First-principles data

compound  symmetry  theory  remark  magnetic moment [μB per atom]
YBi₂₃Ge₂O₄₀  P1, triclinic  r2SCANh  -  0.00
MoAg8Ge7Si8P24  Cm  r2SCAN  the magnetic order is undecided  0.00
SrBiO₃  P2₁/c, monoclinic  HSE06  -  0.00
Ti4GaC2  Cmcm  r2SCAN  -  0.00
La₂GeS₅  P2₁/c, monoclinic  r2SCAN  -  0.00
Ba₂InO₃F  P4/nmm, tetragonal  HSE06  -  0.00
Cd₆MnO₈  Fm3̄m, cubic  r2SCAN  -  0.00
Cu₂HgSnTe₂S₂  C2, monoclinic  r2SCAN  -  0.00
Li₅ScO₄  Pbca, orthorhombic  r2SCAN  -  0.00
Y₄Al₂O  I4/mmm, tetragonal  r2SCAN+rVV10  -  0.00
Sr₂H₂Te  I4/mmm, tetragonal  HSE06  -  0.00
Mg₇Hg₈CdO₁₆  C2/m, monoclinic  B3LYP  -  0.00
Co₃P  I4̄, tetragonal  r2SCAN  -  0.94
CuAl₂AsSe₂  I4̄m2, tetragonal  HSE06+D3  -  0.00
Sc₂Rh₅Sb  Pbam, orthorhombic  r2SCAN  -  0.00
V₃PdCu  P4/nmm, tetragonal  r2SCAN  -  0.00
KHg(OCN)₃  Pnma, orthorhombic  r2SCAN+rVV10  -  0.00
YAl3C3  P63/mmc  r2SCAN  -  0.00
chalcopyrite ZnGeSb₂  -  r2SCAN  -  0.00
SbSe₂  R3̄m, rhombohedral  r2SCAN+D4  -  0.00
La2Pt2In  P4/mbm  r2SCAN  -  0.00
TmBiTe3  R-3m  r2SCAN+U+rVV10  4f moments left out  0.00
Zn₇Sn(O₂)₈  R3̄, rhombohedral  r2SCANh  -  0.00
Hg₂Sb₃Cl  C2/c, monoclinic  vdW-DF3-opt2  -  0.00
ScAg4  I4/m  r2SCAN  -  0.00
Hf₂₄MnSi₁₅  Imm2, orthorhombic  r2SCAN  -  0.07
Sc2ZrN3  Immm  r2SCAN  -  0.00
Ti₃WMo₂B₄  Pm, monoclinic  r2SCAN  -  0.00
InTe₅  Cm, monoclinic  r2SCAN+rVV10  -  0.00
LaRhCu  Pnma  r2SCAN  -  0.00
Fe₅GaGe₂  I4/mmm, tetragonal  r2SCAN  -  1.68
ZrGa  Cmcm, orthorhombic  r2SCAN  -  0.00